At the rev-vdW-DF2//r2SCAN+rVV10 level, the etch step *IrO2 + *O → IrO3(g) (the Ir is an adatom, and takes O from the terrace) on Ir(111) bearing 8.8 terrace O per nm² (surface unit cell of 1.02 nm²) (remark: not checked against measurements; its electronic state is in doubt; the open-shell product is less sure) shows a reaction energy (to the separated products) of 1.86 eV, a desorption energy of the gaseous product of 2.10 eV and a desorption energy of the gaseous product (from its lowest adsorbed form found) of 2.43 eV.